First-principles data

Crystal	Symmetry	System	Functional	Calculated band gap Eg [eV]
titanium molybdenum nitride (Ti3MoN4)	R-3m, no. 166	-	rSCAN	0.00
InB7P6As2	P3m1	+1.6% biaxial strain in the (0001) plane	PBEsol+D3(BJ)	0.00